Calculated properties

Compound  Space group  System  Functional  Calculated direct band gap [eV]
rock-salt CsF  Fm-3m  -0.8% uniaxial strain along [001]  HSE06@PBE  7.679
In3GaS4  Cmcm  -  HSE06  1.678
CdSiPSb  I2_12_12_1, orthorhombic  -  PBEsol  0.394
CuBaBSe3  C2/m, monoclinic  at 6 GPa  HSE06  1.377